Simulation summary

- Ba5Ti2N6 [#2], (100) slab, outermost layer Ba, subsurface Ba: DFT (r2SCAN) Δz of surface Ba (positive away from the slab center) -0.24 Å
- NdPtGa [Pnma], (100) surface, ending in Nd over Ga: DFT (r2SCAN) Δz of surface Nd (positive away from the slab center) -0.23 Å
- BaCu2Ge2O7 [Pnma], (011) surface, ending in half a plane of O over half a plane of O and Ge: DFT (r2SCAN) Δz of surface O (positive away from the slab center) -0.42 Å
- 6H-Ba3NiRu2O9, (0001) slab, outermost layer a half-occupied layer of Ni, subsurface BaO3: r²SCAN+U Δz of surface Ni (positive away from the slab center) -0.58 Å
- La2Fe2S5 [#36], (010) slab, outermost layer FeS2, subsurface S: DFT (r2SCAN) Δz of surface Fe (positive away from the slab center) -0.21 Å, Δz of surface S (positive away from the slab center) 0.04 Å
- LaGaN [#166], (0001) slab, outermost layer N, subsurface La: DFT (r2SCAN) Δz of surface N (positive away from the slab center) -0.04 Å
- Ba2Mg2P3 [#12], (10-1) slab, outermost layer Mg, subsurface BaP: r²SCAN+rVV10 Δz of surface Mg (positive away from the slab center) -0.36 Å
- Rh2Sn [Pnma], (001) surface, ending in Rh over Sn: DFT (r2SCAN) Δz of surface Rh (positive away from the slab center) -0.18 Å